First-principles data

[r2SCAN+rVV10] cubic ScPd3(100)/perovskite CaSnO3(010) interface (remark: this method failed a lab check: work of separation): interface separation energy = 3.11 J m-2
[r2SCAN+rVV10 with HSE06 band edges] tetragonal KAlF4(001)/cubic CaO(100) heterointerface: valence band lineup (KAlF4 measured from CaO) = -3.46 eV, conduction band lineup (KAlF4 measured from CaO) = 0.923 eV
[r2SCAN+rVV10 with HSE06 band edges] hexagonal BN(0001) contacted by delafossite PtCoO2(0001) (remark: this method failed a lab check: a barrier's change between two metals on one substrate): electron barrier height = 2.41 eV, hole barrier height = 3.11 eV
[r2SCAN with HSE06 band edges] Tl–amorphous SiO2 interface (remark: a learned potential made the glass; doubtful): hole barrier height = 5.64 eV